[ωB97M-V/SMD//B3LYP-D4 with no outer waters] reduction half-reaction of [AsO3(C6H5O2)]²⁻ in aqueous solution, [AsO3(C6H5O2)]²⁻ + 2 H⁺ + 2 e⁻ → [AsO(C6H4O2)(OH)]²⁻ + H2O, ligand, in any protonation state: catecholate (remark: this method missed its lab check; the method's mean absolute error on like measurements is 0.49 V): standard reduction potential vs SHE = 0.26 V
[ωB97M-V/SMD//B3LYP-D4 with no outer waters] reduction half-reaction of [VOF4(H2O)]⁻ in aqueous solution, [VOF4(H2O)]⁻ + H⁺ + e⁻ → [VF4(OH)(H2O)]⁻ (remark: this method missed its lab check; the method's mean absolute error on like measurements is 0.49 V): standard reduction potential vs SHE = 0.77 V